{"formula": "Fe2In3", "sg": "P-3m1, trigonal", "case": "biaxially strained by -1% in the (0001) plane", "xc": "DFT (r2SCAN)", "density of states within about 0.2 eV of the Fermi level [states/eV per atom]": 0.330, "spin polarisation near the Fermi level [%]": -33.69, "largest spin moment on one atom [μB]": 2.684, "energy relative to the unstrained cell [meV/atom]": 2.390, "mean in-plane stress, positive in tension [GPa]": -2.009}